[r²SCAN shifted to the HSE06 gap] Bi1 F12 Na6 (P-1): long-wavelength index of refraction = 1.50, high-frequency dielectric constant = 2.24, n(589 nm) = 1.57, long-wavelength refractive-index anisotropy = 0.225, birefringence Δn at 589 nm = 0.376, direct-transition absorption onset at α = 1 × 10⁴ cm⁻¹ = 2.82 eV
[r²SCAN+rVV10 shifted to the HSE06 gap] Cr1 Cs2 Rh1 S4 (C2/c): long-wavelength index of refraction = 2.88, high-frequency dielectric constant = 8.30, n(589 nm) = 2.90, long-wavelength refractive-index anisotropy = 0.995, birefringence Δn at 589 nm = 1.682, direct-transition absorption onset at α = 1 × 10⁴ cm⁻¹ = 1.00 eV
[r²SCAN shifted to the HSE06 gap] Cd2 Cl6 Li1 Na1 (R3): long-wavelength index of refraction = 1.78, high-frequency dielectric constant = 3.17, n(589 nm) = 1.81, long-wavelength refractive-index anisotropy = 0.005, birefringence Δn at 589 nm = 0.005, Abbe value = 34
[r²SCAN+rVV10 shifted to the HSE06 gap] Br1 O4 Pb1 Tc1 (C2/m): long-wavelength index of refraction = 2.17, high-frequency dielectric constant = 4.72, n(589 nm) = 2.31, long-wavelength refractive-index anisotropy = 0.180, birefringence Δn at 589 nm = 0.219, Abbe value = 9.3
[r²SCAN+rVV10 shifted to the HSE06 gap] Br1 Cl5 Cs2 Pt1 (I4mm): long-wavelength index of refraction = 1.92, high-frequency dielectric constant = 3.70, n(589 nm) = 2.00, long-wavelength refractive-index anisotropy = 0.054, birefringence Δn at 589 nm = 0.074, Abbe value = 16
[r²SCAN+rVV10 shifted to the HSE06 gap] Br4 Li2 Sr1 (C2/m): long-wavelength index of refraction = 1.70, high-frequency dielectric constant = 2.89, n(589 nm) = 1.73, long-wavelength refractive-index anisotropy = 0.022, birefringence Δn at 589 nm = 0.023, Abbe value = 37
[r²SCAN+rVV10 shifted to the HSE06 gap] C4H3N5O3 (P21/c): long-wavelength index of refraction = 1.99, high-frequency dielectric constant = 3.95, n(589 nm) = 2.24, long-wavelength refractive-index anisotropy = 0.618, birefringence Δn at 589 nm = 1.051, direct-transition absorption onset at α = 1 × 10⁴ cm⁻¹ = 2.53 eV
[r²SCAN+rVV10 shifted to the HSE06 gap] Ho2 K3 Nd1 Te6 (C2/m): long-wavelength index of refraction = 2.50, high-frequency dielectric constant = 6.24, n(589 nm) = 2.80, long-wavelength refractive-index anisotropy = 0.178, birefringence Δn at 589 nm = 0.323, direct-transition absorption onset at α = 1 × 10⁴ cm⁻¹ = 2.81 eV
[r²SCAN+rVV10 shifted to the HSE06 gap] Bi1 Br2 La1 O2 (P4mm): long-wavelength index of refraction = 2.29, high-frequency dielectric constant = 5.23, n(589 nm) = 2.38, long-wavelength refractive-index anisotropy = 0.115, birefringence Δn at 589 nm = 0.129, Abbe value = 19
[r²SCAN+rVV10 shifted to the HSE06 gap] Fr2 Rb1 Ta1 Te4 (I-42m): long-wavelength index of refraction = 2.27, high-frequency dielectric constant = 5.13, n(589 nm) = 2.67, long-wavelength refractive-index anisotropy = 0.019, birefringence Δn at 589 nm = 0.117, direct-transition absorption onset at α = 1 × 10⁴ cm⁻¹ = 2.15 eV
[r²SCAN shifted to the HSE06 gap] Ba5 F20 Nb3 O3 (P63/m): long-wavelength index of refraction = 1.62, high-frequency dielectric constant = 2.63, n(589 nm) = 1.64, long-wavelength refractive-index anisotropy = 0.003, birefringence Δn at 589 nm = 0.004, Abbe value = 42
[r²SCAN shifted to the HSE06 gap] Ce1 F2 La1 S2 (P4mm): long-wavelength index of refraction = 2.18, high-frequency dielectric constant = 4.75, n(589 nm) = 2.30, long-wavelength refractive-index anisotropy = 0.155, birefringence Δn at 589 nm = 0.315, direct-transition absorption onset at α = 1 × 10⁴ cm⁻¹ = 2.19 eV
[r²SCAN+rVV10 shifted to the HSE06 gap] Cl2 H1 U1 (P63/mmc): long-wavelength index of refraction = 2.05, high-frequency dielectric constant = 4.19, n(589 nm) = 2.15, long-wavelength refractive-index anisotropy = 0.217, birefringence Δn at 589 nm = 0.299, direct-transition absorption onset at α = 1 × 10⁴ cm⁻¹ = 2.71 eV
[r²SCAN+rVV10 shifted to the HSE06 gap] As1 Ba1 Na1 S3 (P21/c): long-wavelength index of refraction = 2.25, high-frequency dielectric constant = 5.07, n(589 nm) = 2.38, long-wavelength refractive-index anisotropy = 0.198, birefringence Δn at 589 nm = 0.240, direct-transition absorption onset at α = 1 × 10⁴ cm⁻¹ = 2.90 eV
[r²SCAN+rVV10 shifted to the HSE06 gap] C38H18O12S2 (P-1): long-wavelength index of refraction = 2.02, high-frequency dielectric constant = 4.07, n(589 nm) = 2.19, long-wavelength refractive-index anisotropy = 0.657, birefringence Δn at 589 nm = 0.869, direct-transition absorption onset at α = 1 × 10⁴ cm⁻¹ = 2.47 eV
[r²SCAN shifted to the HSE06 gap with spin–orbit coupling] B2 F8 Pb1 (C2/m): long-wavelength index of refraction = 1.52, high-frequency dielectric constant = 2.32, n(589 nm) = 1.54, long-wavelength refractive-index anisotropy = 0.013, birefringence Δn at 589 nm = 0.013, Abbe value = 66
[r²SCAN+rVV10 shifted to the HSE06 gap] C2H6TeI2 (C2/c): long-wavelength index of refraction = 2.32, high-frequency dielectric constant = 5.39, n(589 nm) = 2.94, long-wavelength refractive-index anisotropy = 1.156, birefringence Δn at 589 nm = 2.359, direct-transition absorption onset at α = 1 × 10⁴ cm⁻¹ = 2.34 eV
[r²SCAN+U shifted to the HSE06 gap] Mg30 O32 Sr1 Ti1 (P4/mmm): long-wavelength index of refraction = 1.74, high-frequency dielectric constant = 3.03, n(589 nm) = 1.76, long-wavelength refractive-index anisotropy = 0.000, birefringence Δn at 589 nm = 0.000, direct-transition absorption onset at α = 1 × 10⁴ cm⁻¹ = 5.68 eV
[r²SCAN shifted to the HSE06 gap] Ba8 O24 Ti7 Zr1 (I4mm): long-wavelength index of refraction = 2.21, high-frequency dielectric constant = 4.88, n(589 nm) = 2.28, long-wavelength refractive-index anisotropy = 0.038, birefringence Δn at 589 nm = 0.056, Abbe value = 22
[r²SCAN shifted to the HSE06 gap] Cu2Zn3(SO4)2(OH)6·4H2O (P-1): long-wavelength index of refraction = 1.59, high-frequency dielectric constant = 2.52, n(589 nm) = 1.60, long-wavelength refractive-index anisotropy = 0.028, birefringence Δn at 589 nm = 0.032, Abbe value = 63
[r²SCAN+rVV10 shifted to the HSE06 gap] Tl2In2TeSe3 (Fmm2): long-wavelength index of refraction = 3.04, high-frequency dielectric constant = 9.23, n(589 nm) = 3.67, long-wavelength refractive-index anisotropy = 0.122, birefringence Δn at 589 nm = 0.122, direct-transition absorption onset at α = 1 × 10⁴ cm⁻¹ = 2.02 eV
[r²SCAN shifted to the HSE06 gap] Ac1 F8 K1 Zn2 (I-4): long-wavelength index of refraction = 1.47, high-frequency dielectric constant = 2.15, n(589 nm) = 1.47, long-wavelength refractive-index anisotropy = 0.003, birefringence Δn at 589 nm = 0.004, Abbe value = 95
[r²SCAN+rVV10 shifted to the HSE06 gap] Ge1 Ho1 Rb1 S3 (P21/m): long-wavelength index of refraction = 2.44, high-frequency dielectric constant = 5.98, n(589 nm) = 2.72, long-wavelength refractive-index anisotropy = 0.435, birefringence Δn at 589 nm = 0.851, direct-transition absorption onset at α = 1 × 10⁴ cm⁻¹ = 1.87 eV
[r²SCAN shifted to the HSE06 gap] Co1 Cu2 Ge1 Se4 (I-4): long-wavelength index of refraction = 3.30, high-frequency dielectric constant = 10.9, n(589 nm) = 3.99, long-wavelength refractive-index anisotropy = 0.044, birefringence Δn at 589 nm = 0.672, direct-transition absorption onset at α = 1 × 10⁴ cm⁻¹ = 1.48 eV